DFT results

| crystal | space group | case | method | remark | formation energy [eV] |
|---|---|---|---|---|---|
| MoWSSe3 | P3m1 | neutral S-on-W antisite, 24-atom cell, from the pure elements | SevenNet-l3i5+D3(BJ) (machine-learned potential) | - | 4.5 |
| SrCu2Ge2 | I4/mmm | neutral Ge vacancy (V(Ge)), 25-atom simulation cell, with respect to the elemental phases | DFT (LDA) | doubtful: it includes the strain energy of another functional's geometry | 2.3 |
| ordered In0.5Ga0.5P0.5Sb0.5 | Pmm2 | neutral antisite P on the Sb sublattice (P(Sb)), 32-atom simulation cell, with respect to the elemental phases | DFT (PBEsol) | - | -0.5 |
| MgCdI4 | - | neutral I vacancy (next to 1 Cd and 2 Mg) in a sheet, 36-atom cell, from the pure elements | SevenNet-0 (machine-learned potential) | - | 1.3 |
| Mg6As2BiSb | C2 | neutral antisite Sb on the As sublattice (Sb(As)) (site 1 of 2), 30-atom simulation cell, with respect to the elemental phases | MACE-MPA-0+D3(BJ) (machine-learned potential) | - | 0.7 |
| ordered Mg0.875Zn0.125O | C2/m | neutral O vacancy (V(O)) (site 4 of 4), 32-atom simulation cell, with respect to the elemental phases | MACE-MPA-0 (machine-learned potential) | - | 6.6 |
| Ge3C | P3m1 | neutral Ge vacancy (site 4 of 6), 32-atom cell, C-rich | PET-MAD-S 1.6 (machine-learned potential) | - | 1.5 |
| ordered CdTe0.25Se0.75 | P-43m | neutral antisite Te on the Cd sublattice (Te(Cd)), 32-atom simulation cell, with respect to the elemental phases | vdW-DF2 | doubtful: it includes the strain energy of another functional's geometry | 3.1 |
| 2H-molybdenum(IV) selenide | - | neutral Li interstitial (Li(i)), 24-atom host supercell, Se-rich regime | DFT (LDA) | doubtful: it includes the strain energy of another functional's geometry | -0.4 |
| ordered Ge1.5Si1.5N4 | C2 | neutral N vacancy (V(N)) (site 1 of 4), 28-atom simulation cell, with respect to the elemental phases | PET-OMat-S (machine-learned potential) | - | 2.9 |
| CdNiO2 | R-3m | neutral Ni vacancy (V(Ni)), 28-atom simulation cell, with respect to the elemental phases | DFT (PBEsol) | doubtful | 0.4 |
| In3P2Sb | P2 | neutral In interstitial, 24-atom cell, from the pure elements | DFT (r2SCAN) | - | 2.7 |
| Ba3AlAs3 | Cmce | neutral Cu interstitial (Cu(i)), 28-atom simulation cell, with respect to the elemental phases | DFT (r2SCAN) | doubtful: it includes the strain energy of another functional's geometry | 1.4 |
| double perovskite Ba2NaOsO6 | - | neutral H interstitial (H(i)), 30-atom simulation cell, with respect to the elemental phases | DFT (r2SCAN) | doubtful: it includes the strain energy of another functional's geometry | -0.6 |
| PbSi4C5 | R3m | neutral Pb self-interstitial (Pb(i)), 30-atom simulation cell, with respect to the elemental phases | PET-MAD-S 1.6 (machine-learned potential) | - | 9.1 |
| ordered Cs0.5Rb0.5Cl0.75Br0.25 | Pmm2 | neutral antisite Cl on the Br sublattice (Cl(Br)), +0.8% equibiaxial strain parallel to (100) ({110} of the underlying tetragonal lattice), 32-atom simulation cell, pure elements as reservoirs | DFT (r2SCAN) | doubtful: it includes the strain energy of another functional's geometry | -0.2 |
| ordered W0.5Mo0.5S2 | P-6m2 | neutral antisite W on the Mo sublattice (W(Mo)), 24-atom simulation cell, with respect to the elemental phases | SCAN | doubtful: it includes the strain energy of another functional's geometry | 0.3 |
| stishovite (silicon(IV) oxide) | P42/mnm | neutral Si vacancy (V(Si)), 48-atom host supercell, Si-rich regime | DFT (r2SCAN) | doubtful | 15.4 |
| ordered Na0.5Li0.5AlSe2 | C2221 | neutral F interstitial (F(i)), 32-atom simulation cell, with respect to the elemental phases | SevenNet-l3i5 (machine-learned potential) | - | -3.5 |
| Ti6AlSiC4 | P-6m2 | neutral Al vacancy (V(Al)), 48-atom simulation cell, with respect to the elemental phases | DFT (LDA) | doubtful: it includes the strain energy of another functional's geometry | 3.2 |
| ordered Si0.5Ge0.5 | P3m1 | neutral Ge self-interstitial (Ge(i)), Ge-rich limit, 24-atom supercell under +1.5% (0001) biaxial strain ({111} of the parent cubic lattice) | SevenNet-0 (machine-learned potential) | - | 2.2 |
| ordered W0.75Mo0.25S1.5Se0.5 | P3m1 | neutral W vacancy (V(W)) (site 2 of 3), 36-atom simulation cell, with respect to the elemental phases | PET-MAD-S 1.6 (machine-learned potential) | doubtful: it includes the strain energy of another functional's geometry | 4.6 |
| ordered Ge0.5Si0.5S2 | I-4 | neutral Si vacancy (V(Si)), 30-atom simulation cell, with respect to the elemental phases | PBE+D3(BJ) | doubtful: it includes the strain energy of another functional's geometry | 3.9 |
| bismuth oxyselenide | I4/mmm | neutral O vacancy (V(O)), 25-atom simulation cell, with respect to the elemental phases | MACE-MPA-0 (machine-learned potential) | - | 3.2 |
| GeSi9 | Cm | neutral Ge interstitial, 30-atom cell, Ge-rich | revTPSS | doubtful: it includes the strain energy of another functional's geometry | 3.4 |
| RhAl3 | Pm-3m | neutral Al vacancy (V(Al)), 32-atom host supercell, Rh-rich regime | PET-OMat-S (machine-learned potential) | - | -0.3 |
| ordered Sn0.5Ge0.5S0.5Se0.5 | R3m | neutral Se vacancy (V(Se)), 28-atom simulation cell, with respect to the elemental phases | PET-MAD-S 1.6 (machine-learned potential) | doubtful: it relaxed to a cell whose proportions differ from the given one's by over 8% | 2.2 |
| wolframite-type scandium orthotantalate | - | neutral Sc vacancy (V(Sc)), 24-atom simulation cell, with respect to the elemental phases | r²SCAN+D3(BJ)-ATM | doubtful: it includes the strain energy of another functional's geometry | 15.7 |
| rutile (titanium(IV) oxide) | - | neutral Ti vacancy (V(Ti)), 24-atom host supercell, O-rich regime | DFT (r2SCAN) | doubtful: it includes the strain energy of another functional's geometry | 6.2 |
| ordered Sc0.5In0.5N | R-3m | neutral N vacancy (V(N)), -2% biaxial strain in the (0001) plane (cubic {111}), 28-atom supercell, referenced to the pure elements | DFT (PBEsol) | - | 2.9 |
| Cd3SeTe2 | P63mc | neutral Cd vacancy (V(Cd)) (next to 4 Te), 36-atom simulation cell, with respect to the elemental phases | MACE-MPA-0 (machine-learned potential) | - | 1.8 |
| W4Se5Te3 | P3m1 | neutral Te interstitial, 36-atom cell, from the pure elements | rev-vdW-DF2 | doubtful: it includes the strain energy of another functional's geometry | 3.5 |